Calculations on tetragonal Al8Co4Ir3Rh (#123) with MACE-MPA-0 (machine-learned potential) yield a shear modulus (Hill average) of 109.6 GPa, a Young's modulus (Hill average) of 280.3 GPa, an elastic constant C11 of 323.0 GPa, an elastic constant C12 of 154.5 GPa, an elastic constant C13 of 157.0 GPa and an elastic constant C33 of 319.0 GPa.
Calculations on Cd4SeS3 (Amm2) with DFT-PBEsol yield a shear modulus (Hill average) of 16.89 GPa, a Young's modulus (Hill average) of 46.27 GPa, a Poisson's ratio (Hill average) of 0.369, a longitudinal speed of sound in a polycrystal of 4.016 km/s, a transverse speed of sound in a polycrystal of 1.827 km/s and an elastic Debye temperature of 208.0 K.
Calculations on Mo2W2Cr9 (R3m) with PET-OMat-S (machine-learned potential) yield a shear modulus (Hill average) of 66.82 GPa, a Young's modulus (Hill average) of 183.2 GPa, a highest zone-centre vibration of the computed cell of 382.9 cm⁻¹, an energy of mixing from W4Cr9 and Mo4Cr9 in the R-3m structure of 1.525 meV/atom, a Poisson's ratio (Hill average) of 0.370 and a longitudinal speed of sound in a polycrystal of 5.684 km/s.
Calculations on monoclinic Hf5O2Zr (#5) with MACE-MPA-0 (machine-learned potential) yield a shear modulus (Hill average) of 61.99 GPa, a Young's modulus (Hill average) of 165.9 GPa, a highest zone-centre vibration of the computed cell of 399.2 cm⁻¹, an energy of mixing from Zr3O and Hf3O in the R-3c structure of 3.143 meV/atom, a Poisson's ratio (Hill average) of 0.338 and a longitudinal speed of sound in a polycrystal of 4.564 km/s.
Calculations on monoclinic Ag6CoCu6Ru3 (#6) with MACE-MPA-0 (machine-learned potential) yield a shear modulus (Hill average) of 46.00 GPa, a Young's modulus (Hill average) of 123.2 GPa, a highest zone-centre vibration of the computed cell of 231.7 cm⁻¹, an energy of mixing from Co2Ag3Cu3 and Ru2Ag3Cu3 in the R-3m structure of 2.531 meV/atom, a Poisson's ratio (Hill average) of 0.339 and a longitudinal speed of sound in a polycrystal of 4.383 km/s.
Calculations on trigonal Br6CrMgRb (#149) with DFT-PBEsol yield a shear modulus (Hill average) of 7.23 GPa, a Young's modulus (Hill average) of 18.85 GPa, an elastic constant C11 of 34.33 GPa, an elastic constant C12 of 13.51 GPa, an elastic constant C13 of 10.12 GPa and an elastic constant C33 of 17.29 GPa.
Calculations on monoclinic AuCuV10 (#12) with PET-OMAD-S (machine-learned potential) yield a shear modulus (Hill average) of 62.42 GPa, a Young's modulus (Hill average) of 167.8 GPa, a highest zone-centre vibration of the computed cell of 287.8 cm⁻¹, an energy of mixing from V5Au and V5Cu in the Cmmm structure of 0.183 meV/atom, a Poisson's ratio (Hill average) of 0.344 and a longitudinal speed of sound in a polycrystal of 5.693 km/s.
Calculations on Ti6TaCo5 (Immm) with PET-OMat-S (machine-learned potential) yield a shear modulus (Hill average) of 48.46 GPa, a Young's modulus (Hill average) of 131.7 GPa, a Poisson's ratio (Hill average) of 0.359, a longitudinal speed of sound in a polycrystal of 5.377 km/s, a transverse speed of sound in a polycrystal of 2.522 km/s and an elastic Debye temperature of 351.9 K.
With SevenNet-l3i5 (machine-learned potential), we obtain for monoclinic AgO2Sr (#12) a shear modulus (Hill average) of 30.27 GPa, a Young's modulus (Hill average) of 80.12 GPa, a Poisson's ratio (Hill average) of 0.324, a longitudinal speed of sound in a polycrystal of 4.435 km/s, a transverse speed of sound in a polycrystal of 2.265 km/s and an elastic Debye temperature of 299.8 K.
With SevenNet-0 (machine-learned potential), we obtain for LaAgS2O8 (P-3m1) a shear modulus (Hill average) of 5.71 GPa, a Young's modulus (Hill average) of 16.50 GPa, an elastic constant C11 of 70.68 GPa, an elastic constant C12 of 51.95 GPa, an elastic constant C13 of 35.42 GPa and an elastic constant C33 of 65.94 GPa.
Calculations on LaBrI2 (Cmcm) with MACE-MPA-0+D3(BJ) (machine-learned potential) yield a shear modulus (Hill average) of 6.95 GPa, a Young's modulus (Hill average) of 18.03 GPa and a Poisson's ratio (Hill average) of 0.297.
With HISS, we obtain for rhombohedral magnesium orthovanadate (Mg3V2O8) (#166) a shear modulus (Hill average) of 74.05 GPa, a Young's modulus (Hill average) of 186.6 GPa, an elastic constant C11 of 216.2 GPa, an elastic constant C12 of 70.06 GPa, an elastic constant C13 of 85.90 GPa and an elastic constant C33 of 257.7 GPa.
With PET-OMAD-S (machine-learned potential), we obtain for orthorhombic Al12Ta3W (#71) a shear modulus (Hill average) of 80.30 GPa, a Young's modulus (Hill average) of 200.5 GPa, a highest zone-centre vibration of the computed cell of 394.8 cm⁻¹, an energy of mixing from TaAl3 and WAl3 in the I4/mmm structure of -3.002 meV/atom, a Poisson's ratio (Hill average) of 0.249 and a longitudinal speed of sound in a polycrystal of 5.813 km/s.
Calculations on Ba4SnGeO8 (Pm) with rigid-ion Morse (force field) yield a shear modulus (Hill average) of 18.97 GPa, a Young's modulus (Hill average) of 50.32 GPa, a highest zone-centre vibration of the computed cell of 849.5 cm⁻¹, an energy of mixing from Ba2GeO4 and Ba2SnO4 in the Ama2 structure of 4.811 meV/atom, a Poisson's ratio (Hill average) of 0.326 and a longitudinal speed of sound in a polycrystal of 3.688 km/s.
With PET-OMat-S (machine-learned potential), we obtain for monoclinic As2CrMoP2 (#8) a shear modulus (Hill average) of 91.41 GPa, a Young's modulus (Hill average) of 225.0 GPa, a highest zone-centre vibration of the computed cell of 387.7 cm⁻¹, an energy of mixing from MoCrAs4 and MoCrP4 in the Cm structure of 12.29 meV/atom, a Poisson's ratio (Hill average) of 0.231 and a longitudinal speed of sound in a polycrystal of 6.264 km/s.
Calculations on In2SeS (P-6m2) with rev-vdW-DF2 yield a shear modulus (Hill average) of 14.48 GPa, a Young's modulus (Hill average) of 36.86 GPa, an elastic constant C11 of 66.28 GPa and an elastic constant C12 of 21.98 GPa.
With MACE-MPA-0 (machine-learned potential), we obtain for triclinic B3CCo2La2 (#1) a shear modulus (Hill average) of 55.64 GPa, a Young's modulus (Hill average) of 147.0 GPa, a highest zone-centre vibration of the computed cell of 1078 cm⁻¹, an energy of mixing from LaCoC2 and LaCoB2 in the Cc structure of -19.58 meV/atom, a Poisson's ratio (Hill average) of 0.321 and a longitudinal speed of sound in a polycrystal of 5.756 km/s.
Calculations on monoclinic Au4FePt (#12) with EAM (force field) yield a shear modulus (Hill average) of 40.13 GPa, a Young's modulus (Hill average) of 112.0 GPa, a highest zone-centre vibration of the computed cell of 190.1 cm⁻¹, a Poisson's ratio (Hill average) of 0.395, a longitudinal speed of sound in a polycrystal of 3.547 km/s and a transverse speed of sound in a polycrystal of 1.475 km/s.
Calculations on monoclinic Ir5Mo (#12) with PET-MAD-S 1.6 (machine-learned potential) yield a shear modulus (Hill average) of 192.9 GPa, a Young's modulus (Hill average) of 468.2 GPa, a Poisson's ratio (Hill average) of 0.214, a longitudinal speed of sound in a polycrystal of 5.116 km/s, a transverse speed of sound in a polycrystal of 3.087 km/s and an elastic Debye temperature of 417.1 K.
Calculations on Ti2Co3Pt3 (R-3m) with MACE-MPA-0 (machine-learned potential) yield a shear modulus (Hill average) of 124.0 GPa, a Young's modulus (Hill average) of 317.6 GPa, an elastic constant C11 of 433.9 GPa, an elastic constant C12 of 164.4 GPa, an elastic constant C13 of 135.5 GPa and an elastic constant C33 of 428.0 GPa.
With MACE-MPA-0 (machine-learned potential), we obtain for monoclinic Ba3Bi3In2Sb (#8) a shear modulus (Hill average) of 10.76 GPa, a Young's modulus (Hill average) of 28.01 GPa, a highest zone-centre vibration of the computed cell of 114.4 cm⁻¹, an energy of mixing from Ba3In2Bi4 and Ba3In2Sb4 in the C2/m structure of 0.082 meV/atom, a Poisson's ratio (Hill average) of 0.302 and a longitudinal speed of sound in a polycrystal of 2.389 km/s.
With DFT-PBEsol, we obtain for tetragonal Br2HK (#140) a shear modulus (Hill average) of 7.21 GPa, a Young's modulus (Hill average) of 18.29 GPa, an elastic constant C11 of 26.25 GPa, an elastic constant C12 of 13.67 GPa, an elastic constant C13 of 6.75 GPa and an elastic constant C33 of 17.07 GPa.
Calculations on AgAu3Sn4Sb4 (P-43m) with HISS yield a shear modulus (Hill average) of 3.53 GPa, a Young's modulus (Hill average) of 10.41 GPa, a highest zone-centre vibration of the computed cell of 116.6 cm⁻¹, an energy of mixing from AgSnSb and AuSnSb in the F-43m structure of -0.578 meV/atom, a Poisson's ratio (Hill average) of 0.475 and a longitudinal speed of sound in a polycrystal of 2.881 km/s.
Calculations on tetragonal CaSSeSn (#119) with PBEsol+D3(BJ) yield a shear modulus (Hill average) of 32.41 GPa, a Young's modulus (Hill average) of 83.00 GPa, a highest zone-centre vibration of the computed cell of 250.2 cm⁻¹, an energy of mixing from CaSnS2 and CaSnSe2 in the P4/mmm structure of 9.702 meV/atom, a Poisson's ratio (Hill average) of 0.280 and a longitudinal speed of sound in a polycrystal of 4.769 km/s.
Calculations on Ta3V3CrGa (R3) with MACE-MPA-0 (machine-learned potential) yield a shear modulus (Hill average) of 60.65 GPa, a Young's modulus (Hill average) of 160.5 GPa, a highest zone-centre vibration of the computed cell of 162.7 cm⁻¹, an energy of mixing from V6CrGa and Ta6CrGa in the Pm-3 structure of 4.412 meV/atom, a Poisson's ratio (Hill average) of 0.323 and a longitudinal speed of sound in a polycrystal of 4.551 km/s.
With PET-MAD-S 1.6 (machine-learned potential), we obtain for Be2SnSiSbAs3 (P1) a shear modulus (Hill average) of 44.68 GPa, a Young's modulus (Hill average) of 109.3 GPa, a highest zone-centre vibration of the computed cell of 537.8 cm⁻¹, an energy of mixing from Be2SnSiAs4 and Be2SnSiSb4 in the I-4 structure of 21.15 meV/atom, a Poisson's ratio (Hill average) of 0.223 and a longitudinal speed of sound in a polycrystal of 5.087 km/s.
With EAM (force field), we obtain for trigonal Co2Fe3Pt (#164) a shear modulus (Hill average) of 80.38 GPa, a Young's modulus (Hill average) of 215.8 GPa, an elastic constant C11 of 377.1 GPa, an elastic constant C12 of 170.7 GPa, an elastic constant C13 of 139.5 GPa and an elastic constant C33 of 404.5 GPa.
With PET-OMat-S (machine-learned potential), we obtain for MgZrNi2Bi2 (I-42d) a shear modulus (Hill average) of 50.90 GPa, a Young's modulus (Hill average) of 128.2 GPa, an elastic constant C11 of 166.4 GPa, an elastic constant C12 of 52.91 GPa, an elastic constant C13 of 49.88 GPa and an elastic constant C33 of 162.1 GPa.
Calculations on orthorhombic NbSi6Ti2 (#21) with MACE-MPA-0 (machine-learned potential) yield a shear modulus (Hill average) of 128.0 GPa, a Young's modulus (Hill average) of 314.0 GPa, a Poisson's ratio (Hill average) of 0.226, a longitudinal speed of sound in a polycrystal of 8.851 km/s, a transverse speed of sound in a polycrystal of 5.265 km/s and an elastic Debye temperature of 715.6 K.
With PET-OMat-S (machine-learned potential), we obtain for TiNbWAl (F-43m) a shear modulus (Hill average) of 48.53 GPa, a Young's modulus (Hill average) of 132.8 GPa, an elastic constant C11 of 204.9 GPa, an elastic constant C12 of 150.4 GPa, an elastic constant C44 of 71.41 GPa and a Poisson's ratio (Hill average) of 0.369.
Calculations on Ni6In2Sn3Sb (Pmm2) with PET-OMat-S (machine-learned potential) yield a shear modulus (Hill average) of 51.17 GPa, a Young's modulus (Hill average) of 133.7 GPa, a Poisson's ratio (Hill average) of 0.307, a longitudinal speed of sound in a polycrystal of 4.675 km/s, a transverse speed of sound in a polycrystal of 2.468 km/s and an elastic Debye temperature of 316.7 K.
With PET-MAD-S 1.6+D3(BJ) (machine-learned potential), we obtain for monoclinic At3In (#12) a shear modulus (Hill average) of 8.89 GPa, a Young's modulus (Hill average) of 23.37 GPa and a Poisson's ratio (Hill average) of 0.315.